Calculated properties

Ag11CuSn4 (Fmm2), Ga substituting for Sn (site 1 of 2), 1 in 8 by MACE-MPA-0 (machine-learned potential) -> energy of substitution 0.0 eV
MgZn3O4 (P3m1), N substituting for O (site 4 of 4), 1 in 16 by GGA-PBEsol -> energy of substitution 4.7 eV
tetragonal Na₂MoO₄ (I4₁/amd, #141), Li incorporated on the Na sublattice (LiNa), substituted fraction x = 1/8 by GGA-PBEsol -> energy of substitution -0.1 eV
trigonal TaSn₂S₅Se (P3m1, #156), I incorporated on the S sublattice (IS) (site 4 of 5), substituted fraction x = 1/20 by SevenNet-l3i5 (machine-learned potential) (remark: doubtful: it includes the strain energy of another functional's geometry) -> energy of substitution -0.2 eV
trigonal Te (P3₁21, #152), I substitutional (ITe), substituted fraction x = 1/27 by GGA-PBE (remark: doubtful) -> energy of substitution 0.2 eV
cubic PdS₂, Te incorporated on the S sublattice (TeS), substituted fraction x = 1/16 by GGA-PBE -> energy of substitution 0.3 eV
orthorhombic In₅AlAs₄P₂ (Pmm2, #25), Zn incorporated on the In sublattice (ZnIn) (site 2 of 3), substituted fraction x = 1/10 by MACE-MPA-0 (machine-learned potential) -> energy of substitution 0.1 eV
trigonal AuInTe₂ (P3m1, #156), Cd incorporated on the In sublattice (CdIn), substituted fraction x = 1/9 by vdW-DF2 (remark: doubtful: it includes the strain energy of another functional's geometry) -> energy of substitution -0.4 eV
rhombohedral ordered Hg₀.₅Zn₀.₅Te (R3m, #160), Ga incorporated on the Zn sublattice (GaZn), substituted fraction x = 1/7 by r2SCAN+D4 -> energy of substitution 1.1 eV
cubic ZrOS, Cl incorporated on the S sublattice (ClS), substituted fraction x = 1/8 by GGA-PBEsol -> energy of substitution 0.6 eV
hexagonal La₃CuGeSe₇ (P6₃, #173), P incorporated on the Se sublattice (PSe) (site 1 of 3), substituted fraction x = 1/14 by PET-OMat-S (machine-learned potential) -> energy of substitution 1.8 eV
orthorhombic ordered Hf₀.₂₅Zr₀.₇₅C (Cmmm, #65), Y incorporated on the Hf sublattice (YHf), -2.4% (110) epitaxial strain, dopant fraction 1/4 by GGA-PBEsol -> energy of substitution 2.2 eV
L10 NiCu, Pt incorporated on the Cu sublattice (PtCu), substituted fraction x = 1/16 by GGA-PBE -> energy of substitution -0.5 eV
As, Te substitutional (TeAs) in a sheet, biaxially strained in plane by +2%, doped at 1 in 32 by DFT-LDA -> energy of substitution 0.8 eV
monoclinic Mg₂CdZn₃O₆ (Cm, #8), La incorporated on the Mg sublattice (LaMg) (site 2 of 2), substituted fraction x = 1/6 by PET-MAD-S 1.6 (machine-learned potential) -> energy of substitution -0.4 eV
trigonal SbBN₂ (P3̄m1, #164), O incorporated on the N sublattice (ON) (next to 3 Sb), substituted fraction x = 1/16 by DFT-LDA (remark: doubtful: it includes the strain energy of another functional's geometry) -> energy of substitution -2.8 eV